{"compound": "ordered FeGa0.5Al0.5", "space_group": "Fm-3m", "system": "neutral aluminum vacancy, periodic cell with 32 atoms", "method": "DFT (PBEsol)", "remark": "doubtful", "total spin moment m_s of the cell [μ_B]": 12.35}
{"compound": "half-Heusler TiPtGe", "space_group": "F-43m", "system": "Mo substituting for Ge, 12.5% Mo", "method": "DFT (PBEsol)", "total spin moment m_s of the cell [μ_B]": 2, "maximum spin magnetic moment on a single atom [μ_B]": 0.921}
{"compound": "ordered Sn0.5Ge0.5O", "space_group": "P4/nmm", "system": "indium-for-tin substitution, on 1 of 8 sublattice sites", "method": "r2SCAN+rVV10", "total spin moment m_s of the cell [μ_B]": 0.925, "maximum spin magnetic moment on a single atom [μ_B]": 0.100}
{"compound": "Sb2STe2", "space_group": "Cm", "system": "bromine-for-sulfur substitution (3-fold site), on 1 of 6 sublattice sites", "method": "rev-vdW-DF2", "remark": "doubtful", "total spin moment m_s of the cell [μ_B]": 0.309, "maximum spin magnetic moment on a single atom [μ_B]": 0.024}
{"compound": "CaAl2SiO6", "space_group": "Cc", "system": "antimony-for-silicon substitution, on 1 of 4 sublattice sites", "method": "DFT (PBEsol)", "total spin moment m_s of the cell [μ_B]": 1, "maximum spin magnetic moment on a single atom [μ_B]": 0.215}
{"compound": "stibnite (Sb2S3)", "system": "carbon-for-sulfur substitution (2-fold site), on 1 of 24 sublattice sites", "method": "rVV10", "remark": "doubtful", "total spin moment m_s of the cell [μ_B]": 0.225, "maximum spin magnetic moment on a single atom [μ_B]": 0.281}
{"compound": "SrO2", "space_group": "Cmcm", "system": "indium-for-strontium substitution, on 1 of 12 sublattice sites", "method": "DFT (PBEsol)", "total spin moment m_s of the cell [μ_B]": 1, "maximum spin magnetic moment on a single atom [μ_B]": 0.226}
{"compound": "ScInMn2O6", "space_group": "R3", "system": "germanium-for-indium substitution, on 1 of 4 sublattice sites", "method": "DFT (PBEsol)", "total spin moment m_s of the cell [μ_B]": 33, "maximum spin magnetic moment on a single atom [μ_B]": 3.848}
{"compound": "Sr6PdNi", "space_group": "P-31c", "system": "lithium-for-palladium substitution, on 1 of 4 sublattice sites", "method": "DFT (r2SCAN)", "remark": "doubtful: the moment doesn't fit the electron count, so bands are partly filled on this k-mesh", "total spin moment m_s of the cell [μ_B]": 0.778, "maximum spin magnetic moment on a single atom [μ_B]": 0.178}
{"compound": "K3OBr", "space_group": "P4/mbm", "system": "neutral bromine vacancy, periodic cell with 30 atoms", "method": "DFT (PBEsol)", "remark": "doubtful: the moment doesn't fit the electron count, so bands are partly filled on this k-mesh", "total spin moment m_s of the cell [μ_B]": 0.889, "maximum spin magnetic moment on a single atom [μ_B]": 0.010}
{"compound": "Sn4PtS10", "space_group": "P-3m1", "system": "neutral tin vacancy (site 1 of 2), periodic cell with 45 atoms", "method": "HLE16", "remark": "doubtful", "total spin moment m_s of the cell [μ_B]": 2.001, "maximum spin magnetic moment on a single atom [μ_B]": 0.606}
{"compound": "LaH2Cl", "system": "neutral hydrogen vacancy (6-fold site) in a sheet, periodic cell with 72 atoms", "method": "vdW-DF2", "total spin moment m_s of the cell [μ_B]": 1, "maximum spin magnetic moment on a single atom [μ_B]": 0.115}
{"compound": "2H-MoSe2", "system": "tin-for-molybdenum substitution, on 1 of 8 sublattice sites", "method": "r2SCAN+D3(BJ)", "total spin moment m_s of the cell [μ_B]": 1.988, "maximum spin magnetic moment on a single atom [μ_B]": 0.501}
{"compound": "rhombohedral BaTiO3", "space_group": "R3m", "system": "Cd substituting for Ti, 1 in 7", "method": "rMS-RPBEl", "total spin moment m_s of the cell [μ_B]": 2, "maximum spin magnetic moment on a single atom [μ_B]": 0.135}
{"compound": "Bi2Se3O10", "space_group": "C2/c", "system": "nickel-for-selenium substitution (3-fold site), on 1 of 6 sublattice sites", "method": "DFT (r2SCAN)", "total spin moment m_s of the cell [μ_B]": 4, "maximum spin magnetic moment on a single atom [μ_B]": 1.920}
{"compound": "gamma-Y2Si2O7", "space_group": "P21/c", "system": "Cd substituting for Y, 1 in 8", "method": "DFT (r2SCAN)", "total spin moment m_s of the cell [μ_B]": 1, "maximum spin magnetic moment on a single atom [μ_B]": 0.177}
{"compound": "SrCuTeF", "space_group": "P4/nmm", "system": "yttrium-for-strontium substitution, 25% Y-doped", "method": "DFT (PBEsol)", "remark": "doubtful: the moment doesn't fit the electron count, so bands are partly filled on this k-mesh", "total spin moment m_s of the cell [μ_B]": 0.875, "maximum spin magnetic moment on a single atom [μ_B]": 0.167}
{"compound": "CdZn2Te3", "space_group": "Cc", "system": "thallium-for-cadmium substitution, on 1 of 6 sublattice sites", "method": "DFT (PBEsol)", "remark": "doubtful", "total spin moment m_s of the cell [μ_B]": 0.207, "maximum spin magnetic moment on a single atom [μ_B]": 0.035}
{"compound": "RbMnO2", "space_group": "P-1", "system": "neutral Rb vacancy (7-fold site), 24-atom cell", "method": "PBEsol+SOC", "remark": "not the ground state", "total spin moment m_s of the cell [μ_B]": 23, "maximum spin magnetic moment on a single atom [μ_B]": 3.541, "max. abs. orbital moment on a single atom [μ_B]": 0.021}
{"compound": "AlN", "space_group": "F-43m", "system": "Mn substituting for Al, 1 in 27", "method": "r2SCAN+rVV10", "total spin moment m_s of the cell [μ_B]": 4, "maximum spin magnetic moment on a single atom [μ_B]": 3.372}
{"compound": "K2NaCrF6", "space_group": "Fm-3m", "system": "neutral K vacancy, 30-atom cell", "method": "r2SCAN+rVV10", "total spin moment m_s of the cell [μ_B]": 8, "maximum spin magnetic moment on a single atom [μ_B]": 2.435}
{"compound": "Mg2CuInS4", "space_group": "I-42m", "system": "manganese-for-copper substitution, on 1 of 4 sublattice sites", "method": "DFT-LDA", "remark": "doubtful: the moment doesn't fit the electron count, so bands are partly filled on this k-mesh", "total spin moment m_s of the cell [μ_B]": 4.376, "maximum spin magnetic moment on a single atom [μ_B]": 4.274}
{"compound": "ordered Ga0.75Al0.25P0.25As0.75", "space_group": "P3m1", "system": "sulfur-for-phosphorus substitution, on 1 of 4 sublattice sites", "method": "DFT (PBEsol)", "remark": "doubtful", "total spin moment m_s of the cell [μ_B]": 0.167, "maximum spin magnetic moment on a single atom [μ_B]": 0.011}
{"compound": "tetragonal BaWO4", "system": "gadolinium-for-barium substitution, on 1 of 4 sublattice sites", "method": "r2SCAN+SOC", "remark": "doubtful", "total spin moment m_s of the cell [μ_B]": 7.823, "maximum spin magnetic moment on a single atom [μ_B]": 6.710, "max. abs. orbital moment on a single atom [μ_B]": 0.130}